crystal & symmetry & system & method & remark & isotropic hyperfine parameter a for ¹⁷O [MHz] & ¹⁷O dipolar hyperfine coupling T (A∥ = a_iso + 2T) [MHz] \\
\hline
α-quartz SiO2 & P3221 & N on O's site next to interstitial F, charge -1, spin 1/2, about C1 symmetry, nucleus: O with 2 Si at 1.60 to 1.63 Å, 2.74 Å from the atom with the most spin & r²SCAN on HSE06 geometries & in a test radical the isotropic part was over 25% off the all-electron value & -0.37 & -1.72 \\
monoclinic hafnium oxide & - & Co substitutional on Hf, charge -1, spin 2, about C1 symmetry, nucleus: O with 3 Hf at 2.12 to 2.21 Å and 1 Co at 2.26 Å, 2.26 Å from the atom with the most spin & r²SCAN on HSE06 geometries & in a test radical the isotropic part was over 25% off the all-electron value & -9.85 & -3.08 \\